Simulation summary

At the ωB97M-V/SMD//B3LYP-D4 level, the aqueous reaction with reactants Si(OH)(NH2)(SiH3)2 and H2O and products Si(OH)2(NH2)(SiH3) and SiH4 (undissociated molecules at 1 mol/L in pure water, no explicit solvent) (remark: checked against only a few measurements) shows a ΔG at 25 °C of -121.1 kJ mol⁻¹ and an electronic reaction energy of -107.2 kJ mol⁻¹. According to one-shot HSE06 on r2SCAN+rVV10 orbitals and geometries, an unsupported ultrathin film of rutile-phase TiO2 (P42/mnm) consisting of 3 cation planes parallel to (001) (bare, held to its symmetry) (remark: not checked against measurements; keeps its phase only while its symmetry is held) has a surface energy σ (mean of both faces) of 2.15 J/m^2. According to ωB97M-V//ωB97X-D3(BJ), gaseous Ta(NEt2)3⁻ (doublet, anion of: tris(diethylamido)tantalum) (remark: more diffuse functions might bind the anion more; the ion is at best metastable) has a change in electronic energy from doublet to quartet of 0.33 eV. At the r2SCAN+rVV10 level, P21/c Hf0.5Zr0.5O2 (clamped to the polar phase's (001) plane at -1% biaxial strain, in its own lowest orientation, one quasi-random Hf16Zr16O64 cell) (remark: not checked against measurements) shows an average clamped static dielectric constant of 18.0, a clamped static out-of-plane κ for the long axis along the film normal and the 2-fold axis in the film plane of 15.2, a mean high-frequency relative permittivity of 4.77, a minimum principal value of the static relative permittivity tensor at fixed strain of 14.9, a median principal value of the static relative permittivity tensor, constant strain of 19.1 and a largest eigenvalue of the static dielectric tensor at fixed strain of 20.1. At the PBEsol on HSE06 geometries level, the model's 22 Hf atoms bonded to seven O in the amorphous HfO2 in a stack of a-HfO2/a-In2O3 stack (remark: atoms' shifts narrowly missed their lab check; one small model of the interface; the frozen core made Hf's shifts 21% too large in test molecules) shows an average Hf 4f binding-energy shift in the initial-state approximation, referenced to the mean of the hafnium atoms inside the amorphous HfO2 of -0.01 eV, a lowest initial-state contribution to the hafnium 4f chemical shift from the mean peak position inside the amorphous HfO2 of -0.28 eV and a max initial-state ΔE_B(Hf 4f) relative to the average E_B inside the amorphous HfO2 of 0.31 eV. At the PBE0-D3(BJ)//ωB97X-D3(BJ) level, the gas-phase reaction Si(CH3)2(N(CH3)2)2 + SiH(NH2)3 → SiH(CH3)2(N(CH3)2) + Si(NH2)3(N(CH3)2) (second reactant: a molecular model of a hydride on nitride; surface modeled: silicon nitride) (remark: not checked against measurements) shows a molar reaction enthalpy Δ_rH at T = 298 K of -1.2 kJ mol⁻¹. According to r2SCAN+rVV10, brookite TiO2 with 4 Sc for Ti and 2 O vacancies in 8 formula units (lowest arrangement found, stress-free, space group P1) (remark: not checked against measurements; the brookite cell is probably only metastable; the brookite cell is partly reconstructed; the brookite cell's phonons weren't tested) has a shortest crystallographic axis length of 5.112 Å, a median of the lattice constants a, b and c of 5.275 Å, a largest of the lattice constants a, b and c of 10.236 Å, a V per formula unit of 34.02 Å3 and a largest deviation of an atom from its ideal position of 1.29 Å. According to detailed balance with unit sticking on rev-vdW-DF2, H2 on Si-terminated NiSi2(111) (remark: this method missed its lab check on binding energies) has a common logarithm of the desorption rate coefficient k_des in s⁻¹ at 200 °C of 11.3, a common logarithm of the desorption rate coefficient k_des in s⁻¹ at 300 °C of 11.2 and a common logarithm of the desorption rate coefficient k_des in s⁻¹ at 400 °C of 11.1. At the transition-state theory on r2SCAN+rVV10 level, the reaction [C2H3O2]* + AlMe3 → Me* + [C2H3O2]AlMe2* (AlMe3 = trimethylaluminium) at a full inhibitor layer of acetic acid (bound by AcOH → C2H3O2* + ½ H2; 6.7 per nm²), less one molecule per cell, on bare Cu(111) slab (1.48 nm² cell, gas at 10 Pa) (remark: not checked against measurements; with estimated vibrations) shows a log10 of the net turnover frequency in s⁻¹ at 150 °C, neglecting competing reactions of 2.6, a log10 of the net turnover frequency in s⁻¹ at 250 °C, neglecting competing reactions of 3.4 and a log10 of the net turnover frequency in s⁻¹ at 350 °C, neglecting competing reactions of 2.8. At the r²SCAN level, Au [Fm-3m, #225] (in tension along [111], other stresses relaxed) shows a minimum acoustic wave modulus ρv_min² (5% strain in tension) of -1.1 GPa. At the PBE0-D3(BJ)//ωB97X-D3(BJ) level, gaseous CF2CFCF2 (name: pentafluoroallyl radical) (remark: this method's mean absolute error is over its lab check's limit) shows an EA_adiab of 1.16 eV. At the HSE level, Cu on Te's site in free-standing monolayer 2H-MoTe2 (remark: not checked against measurements) shows a formation energy when neutral (from fcc Cu and solid Te) of 2.70 eV. According to scalar-relativistic LDA, the Sc–Tc pair (neutral atoms, isolated) (lowest electronic state found, spin-unrestricted) (remark: unlike r2SCAN's) has a net number of unpaired electrons at 0.4 Å of 2 and a net number of unpaired electrons at 1.6 Å of 0.00. According to r²SCAN, an O atom (bonded to 1 In, 1 Ga and 1 Zn; 3.13 Å from the defect) at an O vacancy (charge +2; the missing O was bonded to 2 In and 2 Zn; nearest metals Zn at 1.6 Å, Zn at 1.9 Å, In at 2.5 Å, In at 2.6 Å and Ga at 3.0 Å) in amorphous InGaZnO4 (cooled at 270 K/ps) (remark: not checked against measurements; a learned potential made the glass; includes a lasting rearrangement of the glass; without the cell's charged background, about 0.2 eV higher per unit of positive charge; with the core hole its sign may differ) has an O 1s BE shift (initial state only) vs. mean O BE of the defect-free film of 0.02 eV and an O 1s binding energy shift in the initial-state approximation, relative to the same atom without the defect of -0.15 eV. According to harmonic transition-state theory on optB88-vdW//rev-vdW-DF2, the reaction H2O* + Cl* → HCl* + OH* on the Al/Co-terminated CoAl(110) surface (remark: the same calculation in rev-vdW-DF2 missed its lab check on barriers) has a log10 of the site-normalized forward rate constant in s⁻¹ at unit coverages, 200 °C of 3.3, a log10 of the site-normalized forward rate constant in s⁻¹ at unit coverages, 300 °C of 5.0, a log10 of the site-normalized forward rate constant in s⁻¹ at unit coverages, 400 °C of 6.1 and a log10 of the reverse rate constant in s⁻¹ at 300 °C, per site at unit coverages of 10.8. According to rev-vdW-DF2, an ordered monolayer of the phosphonic acid C12H11O3P (R-PO(OH)2 → RPO3H* + H*, R = biphenyl-4-yl, H* on a surface anion) on bare m-WO3(001) surface (remark: this kind of calculation missed its lab check; at one density or more, protons moved, so the layer isn't quite the equation's product) has a packing density with the lower energy per molecule (1.84 vs. 3.69) of 3.69 molecules/nm².